{"compound": "wurtzite AlN", "space_group": "P63mc", "system": "Li on Al's site next to Mg on Al's site, charge 0, spin 3/2, about Cs symmetry, nucleus: Al with 4 N at 1.87 to 1.89 Å, 5.0 Å from the atom with the most spin, mean of 2 alike", "method": "r2SCAN on HSE06 geometries", "quadrupole coupling eQVzz/h of ²⁷Al [MHz]": 3.19, "net spin on the atom (in its Voronoi cell) [electrons]": -0.004}